Ta2Hf2O9 (P2/m), temperature: 300, grain: 20, mass of: Hf, mass: 118.7 by Boltzmann equation in the hybrid HSE06, with Hf's mass set to 118.7 => relative coherence contribution to the lattice thermal conductivity at 300 K (BTE, HSE06, mass of one element modified) 4.00 %, Γ_4ph/Γ_total of heat-carrying modes (300 K, BTE, HSE06, modified mass for one element) 8.0 %, κ_L-weighted median phonon MFP at 300 K (HSE06 BTE, one element's atomic mass modified) 23.1 nm, lattice thermal conductivity along the a axis at 300 K from the Boltzmann transport equation using HSE06, with the mass of one element altered 15.08 W/m·K, b-axis lattice thermal conductivity κ_lat at 300 K with mass substitution on one element (HSE06, phonon BTE) 13.05 W/m·K, HSE06 phonon thermal conductivity in the c direction at 300 K from the Boltzmann transport equation with the mass of one atomic species changed 5.57 W/m·K